Task: estimate the hybrid DFT (HSE06) result for an O atom (bonded to 2 Si at 1.59 to 1.66 Å with an angle of 132°; 3.4 Å from the defect's centre; 1.3 Å into the amorphous SiO2 from the interface) at a Ge dangling bond (backed by three Si) (charge -1; 0.4 Å into the Si0.75Ge0.25 from the interface) in a stack of SiO2 on relaxed Si0.75Ge0.25(001) (remark: one small model of the interface; the alloy is an ordered stand-in).
Answer: intrinsic-atomic-orbital (IAO) charge of O (ground state) -0.92 e

Q: What does hybrid DFT (HSE06) give for an O atom (bonded to 2 Si at 1.61 Å with an angle of 146°; 2.5 Å into the amorphous SiO2 from the Si0.5Ge0.5/SiO2 interface at the channel's upper face) in a stack of HfO2/SiO2/Si0.5Ge0.5(001) (channel strained to Si) (remark: one small model of the interface; the alloy is an ordered stand-in)?
A: The intrinsic-atomic-orbital (IAO) charge of O (ground state) is -0.92 e.

Task: estimate the hybrid DFT (HSE06) result for an O atom (bonded to 2 Zr at 2.11 to 2.24 Å and 2 Hf at 2.15 to 2.17 Å; 2.5 Å from the defect's centre; 5.2 Å into the orthorhombic Hf0.5Zr0.5O2 from the interface) at an O vacancy (charge -2; 4.5 Å into the orthorhombic Hf0.5Zr0.5O2 from the interface) in a stack of orthorhombic Hf0.5Zr0.5O2(100) slab supported on non-crystalline SiO2 (remark: one small model of the interface; the alloy is an ordered stand-in).
Answer: intrinsic-atomic-orbital (IAO) charge of O (ground state) -0.77 e

Task: estimate the hybrid DFT (HSE06) result for an O atom (bonded to 2 Si at 1.61 to 1.63 Å with an angle of 137°; 4.7 Å from the defect's centre; 5.3 Å into the amorphous SiO2 from the interface at the C face (000-1) of 4H-SiC) at an O vacancy (charge 0; 2.5 Å into the amorphous SiO2 from the interface at the C face (000-1) of 4H-SiC) in a stack of SiO2 on 4H-SiC(0001) and (000-1) (remark: one small model of the interface).
Answer: intrinsic-atomic-orbital (IAO) charge of O (ground state) -0.92 e

Q: What does hybrid DFT (HSE06) give for an O atom (bonded to 2 Ge at 1.74 to 1.75 Å with an angle of 135°; 2.6 Å from the defect's centre; 2.8 Å into the amorphous GeO2 from the interface) at an O vacancy (charge 0; 2.6 Å into the amorphous GeO2 from the interface) in a stack of GeO2/Ge(001) interface (remark: one small model of the interface)?
A: The intrinsic-atomic-orbital (IAO) charge of O (ground state) is -0.84 e.

Q: What does hybrid DFT (HSE06) give for an O atom (bonded to 1 Si at 1.58 Å and 1 In at 2.05 Å with an angle of 130°; 2.7 Å from the defect's centre; 1.7 Å into the amorphous SiO2 from the interface) at an O vacancy with added 2 F (charge 0; at the interface) in a stack of amorphous SiO2 on an amorphous InGaZnO4 substrate (structural model 2) (remark: one small model of the interface)?
A: The intrinsic-atomic-orbital (IAO) charge of O (ground state) is -0.93 e.

Task: estimate the hybrid DFT (HSE06) result for an O atom (bonded to 1 Ga at 1.88 Å and 3 Zn at 2.02 to 2.17 Å; 5.0 Å from the defect's centre; 5.8 Å into the amorphous InGaZn4O7 from the other interface) at an O vacancy (charge 0; 5.5 Å into the amorphous InGaZn4O7 from the interface) in a stack of amorphous InGaZn4O7 with an amorphous HfO2 overlayer (remark: one small model of the interface).
Answer: intrinsic-atomic-orbital (IAO) charge of O (ground state) -1.18 e